Simulation summary

Task: estimate the r2SCAN+rVV10 result for GaCr₂Y (Fm-3m).
Answer: density 6.05 g/cc, energy above the lowest-energy combination of other phases 204 meV atom⁻¹ and E_coh 3.90 eV atom⁻¹

Q: What does r2SCAN meta-GGA give for In₂RhLi (Fm-3m)?
A: The density is 8.35 g/cc, the energy above the lowest-energy combination of other phases is -20 meV atom⁻¹, the E_coh is 3.45 eV atom⁻¹ and the DOS at the Fermi level is 0.35 per eV per atom.

Task: estimate the LAK result for SnLiP (P6₃mc).
Answer: density 3.52 g/cc

Task: estimate the r2SCAN meta-GGA result for YTeCl (P4/nmm).
Answer: density 5.46 g/cc, energy above the lowest-energy combination of other phases 67 meV atom⁻¹ and E_coh 4.61 eV atom⁻¹

Task: estimate the r2SCAN meta-GGA result for SeO₂ (P2₁2₁2₁).
Answer: density 4.00 g/cc, energy above the lowest-energy combination of other phases 23 meV atom⁻¹ and E_coh 3.42 eV atom⁻¹
Experiment gives SeO2 (downeyite, P42/mbc) a density of 4.15 g/cm³.

Q: What does r2SCAN meta-GGA give for PdIn (Pm-3m)?
A: The density is 10.53 g/cc, the energy above the lowest-energy combination of other phases is 6 meV atom⁻¹, the E_coh is 3.82 eV atom⁻¹ and the DOS at the Fermi level is 0.31 per eV per atom.

Q: What does r2SCAN+rVV10 give for Cd₃AsI₃ (Pm)?
A: The density is 5.13 g/cc, the energy above the lowest-energy combination of other phases is 15 meV atom⁻¹ and the E_coh is 2.13 eV atom⁻¹.

Task: estimate the r2SCAN+rVV10 result for InBiBr₆ (R-3).
Answer: density 5.37 g/cc, energy above the lowest-energy combination of other phases 53 meV atom⁻¹ and E_coh 2.62 eV atom⁻¹

Q: What does r2SCAN+rVV10 give for MgSr₂P₂ (Cmc2₁)?
A: The density is 3.26 g/cc, the energy above the lowest-energy combination of other phases is -26 meV atom⁻¹ and the E_coh is 3.80 eV atom⁻¹.

Task: estimate the r2SCAN meta-GGA result for C15 CaPt2 (Fd-3m).
Answer: density 12.76 g/cc, energy above the lowest-energy combination of other phases -99 meV atom⁻¹, E_coh 5.51 eV atom⁻¹ and DOS at the Fermi level 0.68 per eV per atom

Q: What does BEEF-vdW give for InPbBr₃ (R-3)?
A: The density is 4.45 g/cc.

Q: What does r2SCAN meta-GGA give for TaTiS₂ (P-6m2)?
A: The density is 8.08 g/cc, the energy above the lowest-energy combination of other phases is 102 meV atom⁻¹, the E_coh is 5.90 eV atom⁻¹ and the DOS at the Fermi level is 0.55 per eV per atom.